In₃GaN₃As [Pm], Cd_In center (next to 3 N), x_Cd = 8.33%; GGA-PBEsol (remark: doubtful: the cells may differ in a second way, such as a distortion that only some of them made, so their differences needn't come from the stated change); density of states within about 0.4 eV of the Fermi level 0.098 states/eV per atom
BaCuP [P6₃/mmc], V_Cu⁰ center, 24-atom host supercell; LDA; density of states within about 0.4 eV of the Fermi level 0.312 states/eV per atom
TiTaSi4 [Amm2], Ge substituting for Si (site 3 of 4), 12.5% Ge; GGA-PBEsol; density of states within about 0.4 eV of the Fermi level 0.418 states/eV per atom
TiReGe [P31m], neutral Ge vacancy (6-fold site), 27-atom cell; rSCAN; density of states within about 0.4 eV of the Fermi level 0.542 states/eV per atom
β-V₂H [C2/m], Bi_V center, 1 out of 24; r2SCAN+rVV10; density of states within about 0.4 eV of the Fermi level 0.561 states/eV per atom
HfTi₄N₅ [C2/m], V_Ti⁰ center (site 2 of 2), 30-atom host supercell; GGA-PBEsol; density of states within about 0.4 eV of the Fermi level 0.330 states/eV per atom
TaCo₂Ag [P4/mmm]; GGA-PBEsol; density of states within about 0.4 eV of the Fermi level 0.414 states/eV per atom
AgAlTe2 [R-3m], neutral Ag-on-Al antisite, 52-atom cell; r²SCAN; density of states within about 0.4 eV of the Fermi level 0.301 states/eV per atom